Within PBE, CdSnS2 [P4/nmm] is found to have a mean density of states in a window of roughly ±0.2 eV centred on E_F of 0.206 states/eV per atom. MoReS2Se2 [P-6m2] ((0001) in-plane biaxial strain of +1%, no out-of-plane cell relaxation) was studied in PBE+D3(BJ), where its mean density of states in a window of roughly ±0.2 eV centred on E_F equals 0.440 states/eV per atom, its E_strained − E_unstrained equals 2.028 meV/atom and its mean in-plane stress σ_∥ (positive = tensile) equals 1.903 GPa. Within PBE, BaSrIrO4 [I4mm] is found to have a mean density of states in a window of roughly ±0.2 eV centred on E_F of 0.564 states/eV per atom and a degree of spin polarisation around E_F of -6.17 %. Within LDA, Hf2CoPtSi4 [Pm] (biaxially strained by +3% in the (001) plane) is found to have a mean density of states in a window of roughly ±0.2 eV centred on E_F of 0.443 states/eV per atom, an E_strained − E_unstrained of 16.19 meV/atom and a mean in-plane stress σ_∥ (positive = tensile) of 5.404 GPa. CuGeO2 [P4/nmm] was studied in PBE, where its mean density of states in a window of roughly ±0.2 eV centred on E_F equals 0.269 states/eV per atom. Hf3CoPd2Ge3 [Amm2] was studied in r2SCAN, where its mean density of states in a window of roughly ±0.2 eV centred on E_F equals 0.555 states/eV per atom. Within PBEsol, Ti3Co3Ge2Si [P-6] ([11-20], [1-100] shear strain component = +1.5%) is found to have a mean density of states in a window of roughly ±0.2 eV centred on E_F of 0.776 states/eV per atom, an E_strained − E_unstrained of 0.835 meV/atom and a τ of 1.368 GPa. Within optB88-vdW, SnPt2Se6 [P-3m1] (biaxially strained by +3% in the (0001) plane) is found to have a mean density of states in a window of roughly ±0.2 eV centred on E_F of 0.154 states/eV per atom. Within r2SCAN, MoReS4 [Pm] (under uniaxial strain of +0.5% in the [100] direction) is found to have a mean density of states in a window of roughly ±0.2 eV centred on E_F of 0.498 states/eV per atom. Within r2SCAN, Mn3Fe3Cd2 [P-6m2] is found to have a mean density of states in a window of roughly ±0.2 eV centred on E_F of 0.678 states/eV per atom, a degree of spin polarisation around E_F of -42.03 % and a maximum site-projected spin moment of 3.246 μ_B. Within PBEsol, an isolated sheet of ordered NiSe0.5Te0.5 (+2.4% uniaxial strain along the shortest lattice vector, other dimensions fixed) is found to have a mean density of states in a window of roughly ±0.2 eV centred on E_F of 0.891 states/eV per atom, an E_strained − E_unstrained of 2.348 meV/atom and a σ_2D (uniaxial, tensile positive) of 1.224 N/m. Within GFN1-xTB (tight binding), NbWSe4 [P-6m2] (biaxially strained by +3.6% in the (0001) plane) is found to have a mean density of states in a window of roughly ±0.2 eV centred on E_F of 0.826 states/eV per atom, an E_strained − E_unstrained of 22.21 meV/atom and a mean in-plane stress σ_∥ (positive = tensile) of 5.016 GPa. Within r2SCAN, PtNi3Ge4 [P4/mmm] is found to have a mean density of states in a window of roughly ±0.2 eV centred on E_F of 0.503 states/eV per atom. Within PBE, Mn2AuZn [P4/mmm] (under uniaxial strain of +1.5% in the [110] direction) (remark: not the ground state) is found to have a mean density of states in a window of roughly ±0.2 eV centred on E_F of 0.632 states/eV per atom, a mean Fermi velocity ⟨v_F⟩ of 4.338 10⁵ m/s, a degree of spin polarisation around E_F of -45.21 %, a maximum site-projected spin moment of 3.672 μ_B, an E_strained − E_unstrained of 1.171 meV/atom and a stress along the uniaxial loading direction (positive for tension) of 1.335 GPa. LiReSbBi [I4/mmm] was studied in r2SCAN, where its mean density of states in a window of roughly ±0.2 eV centred on E_F equals 0.479 states/eV per atom, its degree of spin polarisation around E_F equals 9.58 % and its maximum site-projected spin moment equals 0.545 μ_B. CrMoN2 [P-3m1] (biaxially strained by -3% in the (10-10) plane) was studied in rSCAN (remark: doubtful), where its mean density of states in a window of roughly ±0.2 eV centred on E_F equals 0.644 states/eV per atom and its mean Fermi velocity ⟨v_F⟩ equals 4.388 10⁵ m/s.